DFT results

At the r²SCAN level, TaW3Ge4Si4 (Cm) shows an average distance from W to its 10 nearest neighbors of 2.671 Å and an average distance from Ta to its 10 nearest neighbors of 2.704 Å.